Calculated properties

Within r²SCAN+U, LaScF6 (space group Fm-3m) is found to have a density of 2.99 g/cc and an E_hull (compound itself excluded from the hull) of 98 meV/atom.